{"compound": "SmNi2P2", "space_group": "Fmmm", "system": "+3% biaxial strain in the (001) plane, other dimensions held", "method": "GGA-PBEsol", "mean distance to the nearest neighbour [Å]": 2.449, "shortest distance from Ni to its first shell of neighbours [Å]": 2.295, "longest distance from Ni to its first shell of neighbours [Å]": 2.295}
{"compound": "Zn2AsBr", "space_group": "#122", "method": "GGA-PBEsol", "calculated smallest direct gap [eV]": 1.174}
{"compound": "Mn2Ge", "space_group": "#194", "system": "(0001) biaxial strain, ε = -0.5%", "method": "PBEsol+DMFT", "largest lasting moment of a d shell in the paramagnet [μB]": 3.222, "largest instantaneous moment of a d shell [μB]": 3.447}
{"compound": "InAl3P2Sb2", "space_group": "#160", "system": "(0001) biaxial strain, ε = +1.5%", "method": "HSE", "calculated band gap [eV]": 1.11}
{"compound": "GaAl3P3As", "space_group": "#6", "method": "GFN1-xTB (tight binding)", "volume [Å³/atom]": 21.7}
{"compound": "W8SiGe3", "space_group": "P422", "method": "r²SCAN+SOC", "energy of formation [eV/atom]": 0.25}
{"compound": "Tl4AgBr3I2", "space_group": "#12", "method": "r²SCAN", "volume [Å³/atom]": 36.7}
{"compound": "CsNaSe", "space_group": "#129", "method": "GGA-PBEsol", "energy of formation [eV/atom]": -1.12}
{"compound": "ordered YSb0.2P0.8", "space_group": "#71", "system": "+6.75% shear deformation between [010] and [001]", "method": "HSE", "density of states within about 0.2 eV of the Fermi level [states/eV per atom]": 0.082, "energy relative to the unstrained cell [meV/atom]": 15.06, "shear stress [GPa]": 2.949}
{"compound": "ordered AlP0.75As0.25", "space_group": "#160", "system": "(0001) biaxial strain, ε = -1.5%", "method": "r²SCAN", "lowest optical phonon at the zone centre (negative if imaginary) [cm⁻¹]": 73.45, "mean lattice thermal conductivity at 300 K [W/(m K)]": 59.00, "lattice thermal conductivity across the c axis at 300 K [W/(m K)]": 70.26, "mean lattice thermal conductivity at 300 K with a single isotope of each element [W/(m K)]": 59.00}
{"compound": "AgNi", "space_group": "#221", "method": "r²SCAN", "density of states within about 0.2 eV of the Fermi level [states/eV per atom]": 1.332, "mean Fermi velocity [10⁵ m/s]": 2.288, "spin polarisation near the Fermi level [%]": -79.39, "largest spin moment on one atom [μB]": 0.319}
{"compound": "Ca2SnF8", "space_group": "#12", "method": "GGA-PBEsol", "volume [Å³/atom]": 13.8}